Simulation summary

| Formula | Case | Method | Remark | Bader atomic charge q(Ir) in the electronic ground state [e] | Final-state Bader charge of Ir, including the core-hole charge [e] |
|---|---|---|---|---|---|
| Ir(111) surface with a 1/4 ML (2×2) oxygen overlayer in fcc hollow sites | surface Ir atom (bonded to 9 Ir, and to C of the adsorbate; 1.1 Å below the adsorbate-free surface's top heavy atom) beside reacted CH2 (split into CH (on Ir and O) and H (on Ir)), adsorbate coverage of 0.98 per nm² | r2SCAN on r2SCAN+rVV10 geometries | other products may be lower | 0.07 | -0.10 |